| crystal | case | theory | remark | transition-state energy (relative to the separated reactants) [eV] | activation barrier (from the adsorbed state) [eV] | shift of the transition-state energy by the inhibitor (inhibited less uninhibited surface, each at its best site) [eV] |
|---|---|---|---|---|---|---|
| amorphous SiO2 with 4.1 OH per nm² | reaction O-H* + Ru(PhEt)(Et-chd) → O-Ru(PhEt)(Et-chd·H)* (Ru(PhEt)(Et-chd) = (1-ethyl-1,4-cyclohexadiene)(ethylbenzene)ruthenium) at a full inhibitor layer of trimethoxy(propyl)silane (bound by Si(nPr)(OMe)3 + H* → SiC5H13O2* + CH4O; 2.8 per nm²), less one molecule per cell,, 1.45 nm² cell | optB88-vdW//r2SCAN+rVV10 | not checked against measurements; from a constrained structure, not a true saddle; one patch of a glass that a learned potential made; the slab has a lower form | 0.88 | 2.22 | 2.05 |